According to PBEsol, MnGe3Se3Te [P4/mmm] (remark: not the ground state) has a mass per unit volume of 6.038 g/cm³, an average nearest-neighbor distance ⟨dNN⟩ of 2.782 angstrom, a lattice parameter a of 5.613 angstrom, a unit cell dimension c of 5.564 angstrom and a mean distance d_avg of the 6 nearest atoms from the Mn site of 2.798 angstrom.